Calculated properties

Calculations on an O atom (neighbours Zn at 1.88 Å (which has 4 O), Zn at 1.93 Å (4 O), Zn at 2.11 Å (4 O), In at 2.13 Å (3 O); 2.5 Å from the defect) at an O vacancy (charge 0; the missing O was bonded to 2 In and 2 Zn; nearest metals In at 1.9 Å, In at 1.9 Å, Zn at 2.2 Å, Zn at 2.3 Å and Ga at 3.4 Å) in amorphous InGaZnO4 (cooled at 3 K/ps) (1 eV broadening, energy scale calibrated to ZnO's measured peak) with r2SCAN with a full core hole (remark: such values missed their lab check; a learned potential made the glass) yield a rising-edge energy at 0.25 Mb in the O K-edge absorption spectrum of 531.94 eV, an O K-edge absorption centroid position in the 528–548 eV window of 538.75 eV, an O K-edge XAS peak position (1st of 4 peaks) of 533.5 eV, an energy position of oxygen K-edge XANES peak 2 of 4 of 535.2 eV, a photon energy at the 3rd of 4 O K-edge absorption maxima of 537.9 eV and a 4th peak energy in O K-XANES (of 4 peaks) of 543.6 eV.
With LAK with a full core hole on r2SCAN geometries, we obtain for an O atom (neighbours Ga at 1.87 Å (which has 4 O), Zn at 1.89 Å (4 O), In at 2.15 Å (6 O), In at 2.20 Å (6 O); 3.97 Å from the defect) at an O vacancy (charge 0; the missing O was bonded to 1 In and 2 Ga; nearest metals In at 1.3 Å, Ga at 1.8 Å, Ga at 2.4 Å, In at 3.3 Å and Zn at 3.5 Å) in amorphous multicomponent oxide with In, Ga and Zn cations in a mole ratio of 2:3:1 (1 eV broadening, energy scale calibrated to ZnO's measured peak) (remark: such values missed their lab check; a learned potential made the glass) a rising-edge energy at 0.25 Mb in the O K-edge absorption spectrum of 532.77 eV, an O K-edge absorption centroid position in the 528–548 eV window of 538.95 eV, an O K-edge XAS peak position (1st of 2 peaks) of 536.4 eV and an energy position of oxygen K-edge XANES peak 2 of 2 of 539.6 eV.
With LAK with a full core hole on r2SCAN geometries, we obtain for an O atom (neighbours Ga at 1.86 Å (which has 3 O), In at 2.06 Å (5 O), In at 2.11 Å (5 O); 2.39 Å from the defect) at an O vacancy (charge 0; the missing O was bonded to 2 In and 1 Ga; nearest metals Ga at 1.6 Å, In at 1.9 Å, In at 2.6 Å, Ga at 3.1 Å and In at 3.6 Å) in amorphous InGaO_x (In/Ga = 2/1) (1 eV broadening, energy scale calibrated to ZnO's measured peak) (remark: such values missed their lab check; a learned potential made the glass) a rising-edge energy at 0.25 Mb in the O K-edge absorption spectrum of 531.28 eV, an O K-edge absorption centroid position in the 528–548 eV window of 538.52 eV, an O K-edge XAS peak position (1st of 3 peaks) of 532.5 eV, an energy position of oxygen K-edge XANES peak 2 of 3 of 538.1 eV and a photon energy at the 3rd of 3 O K-edge absorption maxima of 543.4 eV.
With r2SCAN with half a core hole, we obtain for an O atom (neighbours Zn at 2.00 Å (which has 4 O), Zn at 2.01 Å (4 O), Zn at 2.05 Å (4 O), Zn at 2.06 Å (4 O); 2.86 Å from the defect) at an O vacancy (charge +2; the missing O was bonded to 1 Ga and 3 Zn; nearest metals Zn at 2.2 Å, Zn at 2.4 Å, Zn at 2.8 Å, Ga at 2.9 Å and Ga at 3.1 Å) in amorphous Ga-Zn oxide (Ga:Zn = 1:5) (1 eV broadening, energy scale calibrated to ZnO's measured peak) (remark: such values missed their lab check; a learned potential made the glass; includes a lasting rearrangement of the glass) a rising-edge energy at 0.25 Mb in the O K-edge absorption spectrum of 531.29 eV, an O K-edge absorption centroid position in the 528–548 eV window of 538.53 eV, an O K-edge XAS peak position (1st of 3 peaks) of 535.6 eV, an energy position of oxygen K-edge XANES peak 2 of 3 of 537.8 eV and a photon energy at the 3rd of 3 O K-edge absorption maxima of 542.6 eV.
Calculations on an O atom (neighbours Ga at 1.91 Å (which has 5 O), Ga at 1.97 Å (5 O), In at 2.12 Å (6 O)) in amorphous multicomponent oxide with In, Ga and Zn cations in a mole ratio of 1:4:1 (defect-free, quenched sample 8, 1 eV broadening, energy scale calibrated to ZnO's measured peak) with r2SCAN with half a core hole (remark: such values missed their lab check; a learned potential made the glass) yield a rising-edge energy at 0.25 Mb in the O K-edge absorption spectrum of 532.15 eV, an O K-edge absorption centroid position in the 528–548 eV window of 539.02 eV, an O K-edge XAS peak position (1st of 3 peaks) of 534.2 eV, an energy position of oxygen K-edge XANES peak 2 of 3 of 537.8 eV and a photon energy at the 3rd of 3 O K-edge absorption maxima of 541.7 eV.
With r2SCAN with a full core hole, we obtain for an O atom (neighbours Zn at 1.90 Å (which has 4 O), Zn at 1.92 Å (4 O), Zn at 1.99 Å (4 O), In at 2.19 Å (5 O)) in amorphous multicomponent oxide with In, Ga and Zn cations in a mole ratio of 2:1:3 (defect-free, quenched sample 7, 1 eV broadening, energy scale calibrated to ZnO's measured peak) (remark: such values missed their lab check; a learned potential made the glass) a rising-edge energy at 0.25 Mb in the O K-edge absorption spectrum of 532.46 eV, an O K-edge absorption centroid position in the 528–548 eV window of 538.77 eV and a photon energy at the only peak of the oxygen K-edge X-ray absorption spectrum of 534.9 eV.
Calculations on an O atom (neighbours Ga at 1.85 Å (which has 4 O), Zn at 1.95 Å (4 O), Zn at 1.98 Å (4 O)) in amorphous GaZnO_x (Ga/Zn = 1/1) (defect-free, quenched sample 2, rearranged to a lower form, 1 eV broadening, energy scale calibrated to ZnO's measured peak) with LAK with a full core hole on r2SCAN geometries (remark: such values missed their lab check; a learned potential made the glass) yield a rising-edge energy at 0.25 Mb in the O K-edge absorption spectrum of 531.90 eV, an O K-edge absorption centroid position in the 528–548 eV window of 538.49 eV, an O K-edge XAS peak position (1st of 3 peaks) of 535.1 eV, an energy position of oxygen K-edge XANES peak 2 of 3 of 537.8 eV and a photon energy at the 3rd of 3 O K-edge absorption maxima of 543.7 eV.
Calculations on an O atom (neighbours Ga at 1.87 Å (which has 4 O), Ga at 1.91 Å (4 O), Zn at 2.02 Å (4 O)) in amorphous GaZnO_x (Ga/Zn = 2/1) (defect-free, quenched sample 8, 1 eV broadening, energy scale calibrated to ZnO's measured peak) with r2SCAN with half a core hole (remark: such values missed their lab check; a learned potential made the glass) yield a rising-edge energy at 0.25 Mb in the O K-edge absorption spectrum of 532.41 eV, an O K-edge absorption centroid position in the 528–548 eV window of 538.88 eV, an O K-edge XAS peak position (1st of 3 peaks) of 534.5 eV, an energy position of oxygen K-edge XANES peak 2 of 3 of 537.0 eV and a photon energy at the 3rd of 3 O K-edge absorption maxima of 541.1 eV.
With r2SCAN with a full core hole, we obtain for an O atom (neighbours In at 2.07 Å (which has 5 O), In at 2.09 Å (5 O), In at 2.12 Å (5 O)) in amorphous InZnO_x (In/Zn = 5/1) (defect-free, quenched sample 7, 1 eV broadening, energy scale calibrated to ZnO's measured peak) (remark: such values missed their lab check; a learned potential made the glass) a rising-edge energy at 0.25 Mb in the O K-edge absorption spectrum of 531.30 eV, an O K-edge absorption centroid position in the 528–548 eV window of 537.99 eV, an O K-edge XAS peak position (1st of 3 peaks) of 532.8 eV, an energy position of oxygen K-edge XANES peak 2 of 3 of 535.2 eV and a photon energy at the 3rd of 3 O K-edge absorption maxima of 537.3 eV.